Q: What does DFT-r2SCAN give for interstitial Co in amorphous SiO2 (q = 0, average of the lowest-energy sites of the cells) (remark: a learned potential made the glass)?
A: The Bader charge of Co is 0.69 e and the net spin moment is 2 μB.

Task: estimate the r²SCAN-D4/SMD//B3LYP-D4 with 12 explicit outer waters result for the aqueous half-reaction [MoOF(OH)2(H2O)2] + e⁻ ⇌ [MoF(OH)4(H2O)]⁻ (remark: the method's mean absolute error on like measurements is 0.30 V).
Answer: standard reduction potential vs SHE -0.92 V

Task: estimate the DFT-r2SCAN result for an In atom (bonded to 5 O at 2.02 to 2.26 Å) (the lower in coupling of 2 such) in amorphous phase of InGaZnO4 (3 K/ps quench) (no defects, quench #5) (remark: such values missed their lab check, which had only other elements; a learned potential made the glass; the sign means little, as η is near 1).
Answer: quadrupole coupling C_Q of ¹¹⁵In -72 MHz and field-gradient asymmetry η 0.97

Q: What does transition-state theory on r²SCAN+rVV10 give for tris(dimethylamino)silane adsorbed on a full inhibitor layer of aniline (bound by aniline → C6H6N* + ½ H2; 1.9 per nm²), less one molecule per cell, on clean Ru(0001) (simulation cell cross-section 1.57 nm²) (remark: not checked against measurements; with estimated vibrations)?
A: The Arrhenius activation energy of molecular desorption (250 °C) is 1.37 eV, the log10 of the prefactor of molecular desorption in s⁻¹ (250 °C) is 21.0, the log10 of the rate constant of molecular desorption in s⁻¹ (150 °C) is 4.7, the log10 of the rate constant of molecular desorption in s⁻¹ (250 °C) is 7.8 and the log10 of the rate constant of molecular desorption in s⁻¹ (350 °C) is 9.9.

Task: estimate the DFT-PBEsol result for adsorbed H* on the (100) facet of Cu [Fm-3m] (H bound to 1 terrace Cu midway between steps, H–H spacing 7.6 Å parallel to the steps, which run along [011] between 11.4 Å terraces on non-reconstructed vicinal (9 -1 1)) (remark: not checked against measurements; on a coarse k-mesh; may be a saddle).
Answer: energy above its best site in the terrace's middle 0.70 eV

Task: estimate the PBE0-D3(BJ)//ωB97X-D3(BJ) result for gas-phase negative ion formation via e⁻ + ZnHI → ZnH⁻ + I (remark: not checked against measurements).
Answer: thermochemical threshold energy at 0 K 2.63 eV

Task: estimate the CCSD(T)//ωB97X-D3(BJ) result for the gas-phase reaction HCl + Si(NH2)3 → H + SiCl(NH2)3 (second reactant: a molecular model of a K centre, which is a threefold Si with an unpaired electron; surface modeled: silicon nitride) (remark: not checked against measurements).
Answer: activation enthalpy at 298 K (from separated reactants, doublet path) 38.0 kJ/mol

Q: What does PBEsol on HSE06 geometries give for a nearest-neighbor Va_N–H_i pair in β-Si3N4 (charge -1, spin 1/2, on the N site with 3 Si at a mean 1.74 Å, about C1 symmetry, nucleus: Si with 1 H at 1.58 Å and 3 N at 1.74 to 1.77 Å, with the most spin) (remark: this charge is never the stable one; the isotropic part lacks core polarization)?
A: The isotropic ²⁹Si hyperfine coupling a is -508 MHz and the axial ²⁹Si hyperfine coupling b (A∥ = a + 2b) is -29.3 MHz.

Task: estimate the PBE0-D3(BJ) result for gaseous Nb(O)H3.
Answer: Nb-O distance (centre to ligand) 1.662 Å, Nb-H distance (centre to ligand) 1.772 Å, intrinsic atomic orbital charge on the central Nb 1.25 e and Bader charge on the central Nb 2.20 e

Q: What does DFT-r2SCAN give for the point defect F_O in cubic Sc2O3 [Ia-3] (q = -1) (remark: such values missed their lab check)?
A: The initial-state O 1s binding-energy shift from the perfect crystal (mean over 2 atoms 2.7 Å from the defect's centre) is -0.02 eV, the initial-state O 1s binding-energy shift from the perfect crystal (one atom 2.8 Å from the defect's centre, the 3rd highest in value of 3 sorts there) is -0.21 eV, the initial-state O 1s binding-energy shift from the perfect crystal (one atom 2.8 Å from the defect's centre, the 2nd highest in value of 3 sorts there) is -0.13 eV, the initial-state O 1s binding-energy shift from the perfect crystal (one atom 2.8 Å from the defect's centre, the highest in value of 3 sorts there) is -0.06 eV, the initial-state O 1s binding-energy shift from the perfect crystal (one atom 3.1 Å from the defect's centre, the 3rd highest in value of 3 sorts there) is -0.32 eV and the initial-state O 1s binding-energy shift from the perfect crystal (mean over 2 atoms 3.1 Å from the defect's centre, the 2nd highest in value of 3 sorts there) is -0.08 eV.

Task: estimate the rev-vdW-DF2 result for an adlayer of NO on Hf/N-terminated HfN(100) (1.03 nm² cell) (remark: the surface itself rearranges).
Answer: work function (5.8 per nm²) 6.26 eV, mean Bader charge per adsorbate (5.8 per nm²) -1.45 e, work function (6.8 per nm²) 6.04 eV and mean Bader charge per adsorbate (6.8 per nm²) -1.43 e

Q: What does RPBE//rev-vdW-DF2 give for the step TiI4* + Al* → TiI3* + AlI* on Al3Ti(110) with Al termination?
A: The activation barrier from the separately adsorbed reactants is 0.29 eV.

Q: What does r²SCAN+rVV10 give for the reaction O-H* + Ir(EtCp)(cod) → O-Ir(cod)* + EtCpH (first ligand exchange; cod = 1,5-cyclooctadiene) on α-cristobalite SiO2(101) with 4.9 single silanols per nm² (1.63 nm² cell) (remark: not checked against measurements)?
A: The adsorption energy before reaction (negative if bound) is -0.94 eV, the reaction energy (from the separated reactants to the separated products) is 1.51 eV, the reaction energy (from the separated reactants to the separated products, at the best site found) is 0.74 eV, the reaction energy (from the separated reactants to the adsorbed products, before desorption) is -0.07 eV and the desorption energy of the gaseous product is 1.58 eV.

Task: estimate the DFT-r2SCAN result for the point defect As_B in cubic BAs [F-43m] (ground-state configuration in each charge state) (remark: not checked against measurements).
Answer: isotropic principal value of the elastic dipole (positive if it expands the crystal) (charge +2, Fermi level at the valence band top) 15.5 eV

Task: estimate the r²SCAN + T-matrix result for the point defect Na_Si in 4H-SiC [P6_3mc] (4H, Si(k) site, q = -3) (remark: not checked against measurements; the defect's scattering is probably a little low; a weak resonance can come from the cell's size).
Answer: resonant phonon-scattering frequency 6.1 THz

Q: What does r²SCAN ΔSCF give for a Zn atom (with a share of the trapped electrons; neighbours O at 1.93, 2.00 and 2.07 Å; nearest metal In at 2.54 Å; 1.54 Å from the defect) at an O vacancy (charge 0; the missing O was bonded to 1 In and 3 Zn; nearest metals In at 1.5 Å, Zn at 1.5 Å, Zn at 2.4 Å, Zn at 2.9 Å and In at 3.5 Å) in amorphous multicomponent oxide with In, Ga and Zn cations in a mole ratio of 5:1:6 (remark: not checked against measurements; a learned potential made the glass; it may ionize in a larger cell)?
A: The core-level Zn 2p binding-energy shift (relative to its element's mean in the defect-free film) is -0.20 eV.

Q: What does ωB97M-V/SMD//B3LYP-D4 give for the transition state in the aqueous cleavage of the Si-F bond of Si(SiH3)3-F (a cluster model of silicon after a halogen's etch) by water (helped by NH4⁺) (3 further explicit waters, etchant at 1 mol/L, direct path with no adduct; at this point: Si-O forms, Si-F breaks and 4 H transfers)?
A: The Si-F Wiberg bond order (bond to the leaving group) is 0.21, the intrinsic atomic orbital charge on the central Si is 0.48 e, the intrinsic atomic orbital charge on the leaving F is -0.65 e and the Si-O Wiberg bond order (forming bond) is 0.53.

Q: What does DFT-HSE06 give for Os on Hf's site in monoclinic HfO2 [P21/c] (net spin 1 μB at charge +3 and 2 μB at charge +2) (remark: the host itself traps this carrier about as well)?
A: The transition level above valence band (+3/+2) is 0.45 eV and the transition level below conduction band (+3/+2) is 5.27 eV.

Task: estimate the ωB97X-D3(BJ) result for gaseous LaBr3⁺ (doublet, cation of: lanthanum tribromide).
Answer: zero-point energy 0.057 eV

Q: What does DFT-r2SCAN give for polar orthorhombic (Pca21) HfO2 with Yb on 18.8% of the cation sites and compensating vacancies on 4.69% of the O sites (stress-free, one quasi-random Hf26Yb6O61 cell) (remark: not checked against measurements; the polar phase is strongly distorted; a more distorted form of the stress-free polar phase is lower)?
A: The lattice constant a is 5.216 Å, the lattice constant b is 5.084 Å and the lattice constant c is 5.134 Å.

Task: estimate the TASK result for missing N atom near the interface of amorphous Al2O3 with amorphous Si3N4 (0.2 Å deep in the a-Si3N4 layer measured from interface 2, bonded to 2 Al and 2 Si) (remark: one site in one model; the defect moves or rebonds away from this site; includes a wider rearrangement of the stack; the same calculation in HSE06 missed its lab check).
Answer: effective correlation energy U (charge +1) 0.92 eV

Q: What does DLPNO-CCSD(T)/CBS//B3LYP-D4 plus ωB97M-V/SMD solvation give for Si–N bond cleavage by F⁻ in the silicon nitride cluster model SiF3-NH2 in aqueous solution (microsolvated by 3 extra waters, 1 mol/L etchant, associative route) (remark: this method missed its lab check; no saddle was found, so a constrained structure stands in for it; in ωB97M-V/SMD it lies below a neighboring minimum, so is no barrier from that side)?
A: The Gibbs energy of the first transition state relative to the separated reactants (Si-F forms, 25 °C) is 29.5 kJ/mol.

Q: What does scalar-relativistic r²SCAN give for a two-atom system of uncharged K and Fe in free space (energetically lowest electronic state obtained)?
A: The energy of the next electron configuration found above the lowest (1.2 Å apart) is 0.81 eV, the energy of the next electron configuration found above the lowest (1.5 Å apart) is 0.55 eV, the energy of the next electron configuration found above the lowest (1.6 Å apart) is 0.13 eV, the energy of the next electron configuration found above the lowest (1.8 Å apart) is 0.22 eV, the energy of the next electron configuration found above the lowest (2 Å apart) is 0.23 eV and the energy of the next electron configuration found above the lowest (2.2 Å apart) is 0.17 eV.

Q: What does DFT-HSE06 give for an O vacancy in a stack of amorphous ZrO2 between TiN(001) electrodes (2.0 Å from the electrode's outer plane at interface 1, at a site bonded to 1 Ti + 3 Zr, 8.6×10¹³ per cm²) (remark: one site in one model)?
A: The number of Bader electrons that the electrode gains from the defect is 0.94.

Q: What does optB88-vdW//rev-vdW-DF2 give for the reaction BHCl* → BCl* + H* on Rh(211) (remark: the same calculation in rev-vdW-DF2 missed its lab check)?
A: The activation barrier from the adsorbed reactant is 0.03 eV.

Task: estimate the DFT-HSE06 result for Zn on Si's site in diamond cubic Si [Fd-3m] (charge -1, spin 1/2, about Cs symmetry, nucleus: Si with 3 Si at 2.33 to 2.36 Å and 1 Zn at 2.36 Å, 3.87 Å from the atom with the most spin, mean of 2 alike) (remark: the isotropic part lacks core polarization).
Answer: principal ²⁹Si hyperfine value (smallest in size) -8.16 MHz, principal ²⁹Si hyperfine value (middle in size) -8.78 MHz and principal ²⁹Si hyperfine value (largest in size) -23.4 MHz

Task: estimate the ωB97M-V//ωB97X-D3(BJ) result for the gas-phase ligand exchange Pt(CH3)3Cp + AlH3 → PtH(CH3)2Cp + AlH2(CH3) (remark: not checked against measurements).
Answer: reaction enthalpy at 298 K -60.1 kJ/mol, Gibbs energy of reaction at 100 °C and 1 bar -68.2 kJ/mol, Gibbs energy of reaction at 200 °C and 1 bar -70.4 kJ/mol, Gibbs energy of reaction at 300 °C and 1 bar -72.6 kJ/mol and Gibbs energy of reaction at 400 °C and 1 bar -74.9 kJ/mol

Q: What does LC-ωPBE-D3(BJ)/SMD//B3LYP-D4 give for the aqueous cleavage of the Ti-N bond of Ti(OOH)(OH)2-NHTi(OH)3 (a cluster model of titanium nitride in peroxide) by acid hydrolysis with H3O⁺ (3 further explicit waters, etchant at 1 mol/L, hydrolysis) (remark: this method missed its lab check; the metal has fewer neighbors than in many solids, so may react far more easily than its film; the metal may hold too few waters; ωB97M-V's barriers on metals are below measured ones; forms with a further bridge, which can be much lower, were left out)?
A: The Gibbs energy barrier at 25 °C (largest rise from the reactants or any minimum reached first) is 37.9 kJ/mol and the log10 of the Eyring rate per bond in s⁻¹ (25 °C, 1 mol/L of etchant) is 6.2.

Task: estimate the r²SCAN+rVV10//PBE0-D3(BJ) result for the gas-phase reaction Nb((CH3)3CN)(N(CH3)2)3 → Nb((CH3)3CN)(CH3NCH2)(N(CH3)2) + HN(CH3)2 (remark: not checked against measurements).
Answer: reaction enthalpy at 298 K 231.9 kJ/mol

Q: What does scalar-relativistic r²SCAN give for a two-atom system of uncharged Sc and Kr in free space (spin treatment: unrestricted, state: lowest found)?
A: The net number of unpaired spins (0.25 Å apart) is 1, the net number of unpaired spins (0.3 Å apart) is 1, the net number of unpaired spins (0.35 Å apart) is 1, the net number of unpaired spins (0.4 Å apart) is 1, the net number of unpaired spins (0.45 Å apart) is 1 and the net number of unpaired spins (0.5 Å apart) is 1.

Task: estimate the DFT-r2SCAN result for Mn at the Σ5 (210)[001] symmetric tilt grain boundary in bcc Mo (substituting on the most compressed Mo site, one solute atom per 0.89 nm²) (remark: this method missed its lab check).
Answer: segregation energy from a substitutional site in bulk Mo (negative if bound) -0.26 eV

Task: estimate the RPBE//r²SCAN+rVV10 result for the reaction P (adatom) + As (top layer) → P (top layer) + As (adatom) (incorporation of an adatom) on unpassivated clean AlAs(110) surface (periodic surface cell, 1.36 nm²) (remark: not checked against measurements).
Answer: incorporation energy (negative if favourable) -0.26 eV